gaseous Mg(thd)⁻, singlet, anion of: (2,2,6,6-tetramethyl-3,5-heptanedionato)magnesium
functional: ωB97M-V//ωB97X-D3(BJ)
triplet energy relative to the singlet (without ZPE): 0.51 eV

polar orthorhombic (Pca21) Hf0.5Zr0.5O2 with S on 3.12% of the anion sites, no applied stress, Hf16Zr16O62S2 quasirandom supercell (one configuration), homogeneous reversal via polar-spacer layer interchange
functional: DFT-r2SCAN
remark: not checked against measurements
ΔEsw (switching barrier): 69.3 meV per formula unit
total energy change on polarization reversal with the dopant configuration frozen: 35.9 meV per formula unit
Psp (half the switching charge along c): 52.7 μC/cm2

aqueous cleavage of the Si-O bond of Si(OH)3-OSO2OH (a cluster model of SiO2 in sulfuric acid) by OH⁻, explicit solvation by 3 further H2O, 1 mol dm⁻³ etchant, associative mechanism as an alternative to the lowest route found
functional: r2SCAN-D4/SMD//B3LYP-D4
remark: this method missed its lab check
overall free-energy barrier ΔG‡ (25 °C, largest climb from the reactants or any earlier minimum): 43.2 kJ mol⁻¹

fluorinated monoclinic HfO2(-111), with 18.3 F per nm², reaction Hf* + F* + SiI4(g) → HfI* + SiFI3(g) at a top Hf atom (originally bonded to already come out onto the surface, 6.3 Å from its site, and has 6 F), in a rebuilt form of the surface, 1.31 nm² cell
functional: HSE06-D3(BJ)//r2SCAN+rVV10
remark: not checked against measurements; the surface has many rebuilt forms, and lower ones may exist; the surface is metastable, as it has a lower form
reaction energy of the ligand's uptake: -0.14 eV

a shorted capacitor of tetragonal (P4mm) BaTiO3 (001) between Rh-ended RhAl(001) electrodes, 17 cation planes thick, ending in TiO2, CsCl-type RhAl strained to fit the film, abrupt single-domain model, planes counted from the interface that the polarization points away from
functional: r2SCAN+rVV10
remark: not checked against measurements; the electrode is strained by up to 5.7%
mean QTAIM charge of the cations in cation plane 13: 2.29 e
mean QTAIM charge of the cations in cation plane 14: 1.56 e
mean QTAIM charge of the cations in cation plane 15: 2.29 e
mean QTAIM charge of the cations in cation plane 16: 1.56 e
mean QTAIM charge of the cations in cation plane 17: 2.09 e

alpha-quartz SiO2 (space group P3_221, #154), B–As defect pair (B_Si–As_Si), charge 0, atom: B with 4 O at 1.42 to 1.71 Å, part of the defect
functional: PBEsol ΔSCF on r2SCAN geometries
remark: such values missed their lab check, which had only other elements
B 1s binding energy minus that of boron substituting for silicon in charge state -1: 1.27 eV

a free-standing (-111) film of 5 cation layers cut from monoclinic (P21/c) ZrO2, with 3 HCl taken up on each face per 44 Å² cell
functional: r2SCAN+rVV10
remark: not checked against measurements
cation interlayer distance d_1,2, counted from the surface and averaged over the two sides of the slab: 3.171 Å
cation interlayer distance d_2,3, counted from the surface and averaged over the two sides of the slab: 3.177 Å

Ca1 Ge2 Ni2 (space group I4/mmm, #139), r2SCAN-relaxed structure
functional: LAK
vF (Fermi-surface average): 5.68 ×10⁵ m/s

amorphous Al2O3 with 7.2 OH per 100 Å² of surface, reaction O-H* + MoO2Cl2 → O-MoO2Cl* + HCl at a full inhibitor layer of butylamine (bound by BuNH2 + OH* → C4H10N* + H2O; 3.6 per nm²), 1.11 nm² supercell
functional: r2SCAN+rVV10
remark: an unconfirmed saddle; one patch of a glass that a learned potential made; the slab has a lower form
reacting H···Cl separation at the transition state: 1.54 Å
reacting Mo···O separation at the transition state: 1.94 Å
reacting O···H separation at the transition state: 1.20 Å
reacting Mo···Cl separation at the transition state: 3.22 Å

a-InGaZnO4 at a low density of 4.75 g/cm³, O atom (bonded to 1 In and 2 Ga; 2.56 Å from the defect) at interstitial H (charge -1; as H on metal; nearest metals In at 1.9 Å, Zn at 1.9 Å, In at 2.3 Å, Ga at 3.1 Å and In at 3.3 Å)
functional: DFT-r2SCAN
remark: not checked against measurements; a learned potential made the glass; usually not the lowest form at this charge; includes a lasting rearrangement of the glass; without the cell's charged background, about 0.2 eV higher per unit of positive charge; with the core hole its sign may differ
O 1s binding energy shift in the initial-state approximation, relative to the O mean in the pristine film: -0.39 eV
O 1s binding energy shift in the initial-state approximation, relative to the same atom without the defect: -0.26 eV

the gas-phase reaction PCl2(NHtBu) → PCl2 + NHtBu
functional: ωB97M-V//PBE0-D3(BJ)
remark: not checked against measurements
bond dissociation energy at 298 K (as an enthalpy): 327.1 kJ mol⁻¹
ΔG_rxn at 298 K and 1 bar: 270 kJ mol⁻¹
ΔG_rxn at 500 K and 1 bar: 230 kJ mol⁻¹
ΔG_rxn at 700 K and 1 bar: 190 kJ mol⁻¹

isolated neutral Li–Ga atom pair, pair energy minus the sum of the isolated-atom energies, lowest state found
functional: scalar-relativistic CCSD(T)
remark: not checked against measurements
interaction potential at an internuclear distance of 0.3 Å: 769.9 eV
interaction potential at an internuclear distance of 0.35 Å: 530.5 eV
interaction potential at an internuclear distance of 0.4 Å: 382.6 eV
interaction potential at an internuclear distance of 0.45 Å: 285.2 eV
interaction potential at an internuclear distance of 0.5 Å: 216.6 eV
interaction potential at an internuclear distance of 0.6 Å: 127.3 eV

Cu2O(100) surface bearing 5.6 bridging OH groups per nm², representing the native oxide of copper, reaction Ru(cymene)(chd) → C16H21Ru* + H* (by C-H scission; Ru(cymene)(chd) = (1,3-cyclohexadiene)(p-cymene)ruthenium), 1.43 nm² supercell
functional: rev-vdW-DF2//r2SCAN+rVV10
remark: r2SCAN+rVV10 missed its lab check on barriers; a lower path may exist
ETS relative to the separated reactants: 0.52 eV

Ir(C2H4)2Cp adsorbed on Si-terminated IrSi(011) (axes b < a < c)
functional: r2SCAN+rVV10//rev-vdW-DF2
remark: the same calculation in rev-vdW-DF2 missed its lab check; an adsorbed state has a lower form, perhaps behind a barrier
formation energy (against Ir(C2H4)2Cp(g)): -1.41 eV
formation energy w.r.t. Ir(s) + CH4(g) + H2(g): 10.53 eV

amorphous gallium-zinc oxide (1:5 Ga:Zn), O atom (bonded to 1 Ga and 2 Zn at 1.82 to 1.97 Å) (the lower in coupling of 2 such), defect-free quenched configuration #1
functional: DFT-r2SCAN
remark: such values missed their lab check; a learned potential made the glass
C_Q(¹⁷O): 5.25 MHz
asymmetry parameter η of the electric field gradient tensor: 0.44

Ga1 N1 (space group P6_3mc, #186), Si substituting for Ga at an undissociated basal screw dislocation, Burgers vector 1/3⟨11-20⟩, line along ⟨11-20⟩, core structure: shuffle set, in the middle of a six-membered ring, one defect per 12.7 Å of line
functional: DFT-r2SCAN
shortest interatomic distance to Si at the core in charge state +1: 1.75 Å
Löwdin Q(Si), core site, charge state +1: 1.45 e
distance of the lowest-energy site from the dislocation core centre, charge state +1: 4.0 Å
ΔV/V (Voronoi) of its most favorable site in the clean core (q = +1): 0.1 %

gas-phase dissociative electron attachment e⁻ + BMe2(NH3) → BMe(NH3) + CH3⁻
functional: r2SCAN-D4//ωB97X-D3(BJ)
remark: not checked against measurements
thermochemical threshold at 0 K: 3.91 eV

isolated neutral Ni–As atom pair, lowest state found, V(r)/(Z_1Z_2e²/4πε_0r)
functional: scalar-relativistic r2SCAN
remark: not checked against measurements
Coulomb screening function at an internuclear distance of 0.6 Å: 0.0364
Coulomb screening function at an internuclear distance of 0.7 Å: 0.0246
Coulomb screening function at an internuclear distance of 0.8 Å: 0.0167
Coulomb screening function at an internuclear distance of 0.9 Å: 0.0111
Coulomb screening function at an internuclear distance of 1 Å: 0.00722
Coulomb screening function at an internuclear distance of 1.1 Å: 0.00470

H2 adsorbed on Ru(0001) precovered with 2.0 tmm per nm², 1.02 nm² cell, tmm: trimethylenemethane
functional: optB88-vdW//rev-vdW-DF2
remark: the same calculation in rev-vdW-DF2 missed its lab check on clean surfaces
adsorption energy (negative values indicate binding): -0.35 eV

Ru replacing Al at the Σ9 (221) symmetric tilt boundary about [1-10] in CsCl-type RuAl, a single antisite in a boundary cell of area 0.80 nm²
functional: DFT-PBEsol
remark: not checked against measurements
Rice-Wang change in work of separation per antisite atom, with the antisite atom at its most stable site on either fracture surface (negative = embrittling): 0.36 eV

gaseous FNO2⁻, doublet, much stretched, anion of: nitryl fluoride
functional: ωB97X-D3(BJ)
Hirshfeld charge q(N): 0.10 e
charge on each oxygen atom by Hirshfeld partitioning: -0.27 e
Hirshfeld charge q(F): -0.56 e
Hirshfeld spin population on the N atom: 0.41
Hirshfeld spin population per O atom: 0.18
Hirshfeld spin population on the F atom: 0.23

gaseous PtF3, name: platinum trifluoride
functional: B2GP-PLYP-D3(BJ)//ωB97X-D3(BJ)
remark: not checked against measurements
vertical IE: 11.82 eV
vertical electron affinity (VEA): 3.58 eV
electron affinity (adiabatic): 3.87 eV
anion vertical electron detachment energy (VEDE): 4.22 eV

Si0.5Ge0.5(100)-(2×1) slab with one Cl adsorbed on each atom of the surface dimers, reaction Cl* + SiHCl3 → H* + SiCl4, in-plane cell area 1.22 nm², pressure of the gas 10 Pa
functional: transition-state theory on HSE06-D3(BJ)//r2SCAN+rVV10
remark: r2SCAN+rVV10 missed its lab check on sticking probabilities; one random arrangement of the alloy
Arrhenius activation energy of the reaction from the adsorbed state at 250 °C: 1.71 eV
log10[k(250 °C)/s⁻¹] for the adsorbed precursor state reacting: -4.9
decadic logarithm of the reverse reaction rate constant, k in s⁻¹, at 250 °C: -6.8
log10 of the reactive sticking coefficient at 250 °C: -18.4

Si, Zn-vacancy complex (v_Si–Zn_Si), charge -2, spin 1, about C3v symmetry, nucleus: Si with 4 Si at 2.36 to 2.37 Å, 3.99 Å from the atom with the most spin, mean of 3 alike
functional: PBEsol on HSE06 geometries
net spin within the atom's Voronoi cell: 0.023 electrons